First-principles data

crystal & case & functional & remark & result \\
\hline
hydroxylated (101) face of α-cristobalite SiO$_{2}$ with 4.9 OH nm⁻² present as single silanols & band of the bend of OH bonded to Ru and Si (one mode per cell) at the reacting site after the step O-Ru(C5H5)(CO)2* + H2O → O-Ru(OH)(CO)2* + CpH (earlier: RuCpEt(CO)2 binds at O-H and loses Et as C2H6), simulation cell of 1.6 nm² & r2SCAN+rVV10 & not checked against measurements; the product may have lower forms & IR intensity per cell with the field normal to the surface 49 km/mol \\
I-Si(100) surface (2×1, 1 I on each dimer atom) & etch step (*Si)2(*SiI)SiI + Cl2(g) → (*Si)2SiICl + *SiICl (Cl2 breaking the Si-Si dimer bond), in-plane cell area of 1.18 nm² & rev-vdW-DF2//r2SCAN+rVV10 & r2SCAN+rVV10 missed its lab check on barriers; a lower path may exist; includes the strain of a crowded layer; the saddle may be that of another motion & ΔE‡ relative to the adsorbed reactants 1.28 eV; energy of the transition state with respect to the infinitely separated reactants 1.01 eV; activation energy E$_{a}$ of the reverse reaction from an intermediate 0.95 eV; E$_{a}$,overall (largest value of later-state energy minus earlier-state energy) 1.28 eV \\
amorphous ternary oxide containing indium and zinc in a mole ratio of 2 to 1 & In atom (bonded to 5 O at 2.04 to 2.18 Å), quenched structure 5, no defects & HSE06 on r2SCAN geometries & such values missed their lab check, which had only other elements; a learned potential made the glass; the sign means little, as η is near 1 & quadrupole coupling constant C_Q of ¹¹⁵In 193 MHz \\
clean AlAs(110) surface & neutral P atom on As's site, surface supercell of 1.36 nm² & RPBE//r2SCAN+rVV10 & r2SCAN+rVV10 missed its lab check & segregation energy from the sixth atomic layer to the top atomic layer, negative if favourable 0.22 eV; energy change on moving the atom from the sixth layer to the second layer 0.00 eV; segregation energy from the 6th to the 3rd atomic layer, negative if favorable 0.04 eV; energy of the atom in the fourth layer relative to the sixth layer 0.00 eV \\
gaseous Hf(NMe2)2(NEtMe) & name: bis(dimethylamido)(ethylmethylamido)hafnium & G0W0@ωB97X-D3(BJ)//ωB97X-D3(BJ) & not checked against measurements & E$_{B}$ of occupied level 19 (numbered from the HOMO, degenerate levels grouped) 23.7 eV; E$_{B}$ of occupied level 20 (numbered from the HOMO, degenerate levels grouped) 26.9 eV; E$_{B}$ of occupied level 21 (numbered from the HOMO, degenerate levels grouped) 38.9 eV; E$_{B}$ of occupied level 22 (numbered from the HOMO, degenerate levels grouped) 39.3 eV \\
bare CoSi2(111), ending in a Si-Co-Si trilayer & ordered monolayer of the phosphonic acid C6H7O3P (R-PO(OH)2 → RPO3H* + ½ H2, R = phenyl), coverage 3.28 molecules nm⁻², 2 per surface cell & BEEF-vdW on rev-vdW-DF2 geometries & this kind of calculation missed its lab check; such changes were mostly too negative; a proton has passed between the heads, so the equation gives their average form & work function difference (coated minus uncoated) -1.55 eV \\
ZB gallium arsenide & (Ga$_{As}$ + v$_{As}$) complex, charge 0, spin 1/2, about C1 symmetry, nucleus: Ga with 3 As at 2.47 to 2.50 Å and 1 Ga at 2.58 Å, 2.58 Å from the atom with the most spin & HSE & the isotropic part lacks core polarization & ⁶⁹Ga isotropic hyperfine coupling 512 MHz; b(⁶⁹Ga) (axial hf term, A∥ = a + 2b) 36.1 MHz \\
PF$_{3}$-precovered (1.7 nm⁻²), Si-terminated NiSi$_{2}$(111) with adsorbed SiHCl$_{2}$ & A = 1.15 nm² & optB88-vdW//rev-vdW-DF2 & the same calculation in rev-vdW-DF2 missed its lab check on clean surfaces; an adsorbed state may be short-lived & formation energy E$_{f}$ with respect to gaseous HCl, SiH$_{4}$ and H$_{2}$ -2.72 eV; change in adsorption energy relative to the clean surface (positive = weaker binding) -0.18 eV \\